First-principles data

Within RPBE ΔSCF on r2SCAN+rVV10 geometries, a surface Ti atom (bonded to 5 N, and to N of the adsorbate; level with the adsorbate-free surface's top heavy atom; one of 3 alike) beside intact adsorbed ZrCp(NMe2)3 on clean (100) surface of TiN (coverage 0.86 per nm²) (remark: its lab check passed, but had no case like this; its calibration, in a metal, may not carry over) is found to have a core-level Ti 2p3/2 binding energy (from the Fermi level, calibrated to one measured line) of 454.91 eV. Within PBEsol ΔSCF on r2SCAN+rVV10 geometries, a surface Ti atom (bonded to H and 8 Si, and to B of the adsorbate; level with the adsorbate-free surface's top heavy atom) beside reacted B2H6 (rearranged) on bare C54-phase TiSi₂(001) (coverage 0.64 per nm²) (remark: its lab check passed, but had no case like this; the thin slab distorts; the surface is metastable, as it has a lower form; its calibration, in a metal, may not carry over; other products may be lower) is found to have a core-level Ti 2p3/2 binding energy (from the Fermi level, calibrated to one measured line) of 453.90 eV.